- GaFe3Mn3Ge (P4mm, No. 99), (001) plane strained biaxially by +2.25%, remaining dimensions unchanged: DFT-PBE total magnetic moment per atom 1.6 μB per atom
- SnSi4C5 (P3m1, No. 156): HSE06@PBE computed bandgap energy 1.8 eV
- SnGeO4 (Cmmm), -0.75% uniaxial strain along [010]: PET-MAD-S 1.6 (machine-learned potential) average volume per atom 11 Å3/atom
- HfCl4 (P2/c, No. 13), -1.5% isotropic strain within the (001) plane: PBE0@PBE computed bandgap energy 6.2 eV
- CoNiSi2 (P4/mmm, No. 123): PET-OMat-S (machine-learned potential) average volume per atom 11 Å3/atom
- Co2Sc3Ge3 (Cmcm, No. 63), +2% isotropic strain within the (001) plane: DFT-r2SCAN maximum first-shell Ge–neighbour separation r_max 2.437 angstrom, out-of-plane strain normal to (001) -1.524 %
- Mo5W3N8 (Pmm2, No. 25), ordered Pmm2 structure with 56% unlike-atom pairs: AM05 electronic DOS in a window of about ±0.4 eV centered on the Fermi energy 0.382 states/eV per atom
- orthorhombic SnSrO3 (Pnma, No. 62), -1% uniaxial deformation along [010]: MACE-MPA-0 (machine-learned potential) elastic strain energy 0.844 meV per atom, uniaxial stress σ (positive in tension) -1.995 GPa
- TlAgSTe (P1, No. 1): PET-OMat-S (machine-learned potential) average volume per atom 31 Å3/atom
- Ba2ScNbO6 (P4/mmm), +2% uniaxial strain along [110]: DFT-HSE06 computed minimum direct band gap 1.790 eV
- MoTaN2 (P-6, No. 174): MACE-MPA-0 (machine-learned potential) ΔE_f -0.6 eV per atom
- SbBP2 (P3m1, No. 156): DFT-PBE density 4.121 g/cm^3, average distance from each atom to its closest neighbor 2.165 angstrom, unit-cell edge length a 3.417 angstrom, length of lattice vector c 7.754 angstrom, mean distance between the antimony site and the 4 closest atoms 2.768 angstrom